{"compound": "Zr3S2Se2Te2", "space_group": "P3m1", "system": "P3m1 order with 18% unlike pairs", "method": "PET-OMat-S (machine-learned potential)", "remark": "doubtful: it includes the strain energy of another functional's geometry", "energy difference ΔE with respect to the P3m1 arrangement having 16% dissimilar-atom pairs [meV/atom]": -17.31}